First-principles data

diffusion of the interstitial C along the coincidence interface of Al3Sc(111) with N-terminated WC-type TaN(0001), 1:4 coincidence cell, rotation angle 0°, TaN strained by -1.6% and -1.6% by PBEsol (remark: the same calculation in r2SCAN missed its lab check; an idealized interface) => defect segregation energy with respect to bulk Al<sub>3</sub>Sc (negative = bound) -0.08 eV
diffusion of the interstitial H along the Σ5 (310)[001] symmetric tilt grain boundary in L12 Al3Sc by PBEsol (remark: not checked against measurements) => defect segregation energy with respect to bulk Al<sub>3</sub>Sc (negative = bound) -0.71 eV